{"compound": "Mg-Nb co-doped m-Hf0.5Zr0.5O2 (P21/c), 6.25 cat% Mg and 12.5 cat% Nb", "system": "relaxed lattice parameters and positions (zero stress), one Hf13Zr13Nb4Mg2O64 SQS, no configurational averaging", "method": "r2SCAN+rVV10", "average dynamical charge of Nb, Born (transverse) [e]": 6.09, "average dynamical charge of Hf, Born (transverse) [e]": 5.20, "average dynamical charge of Zr, Born (transverse) [e]": 5.30, "average dynamical charge of Mg, Born (transverse) [e]": 2.42, "average dynamical charge of O, Born (transverse) [e]": -2.59}